{"compound": "orthorhombic LaNiSn2(110) surface", "space_group": "No. 63", "system": "no spin", "method": "r2SCAN", "surface energy [J/m²]": 0.95}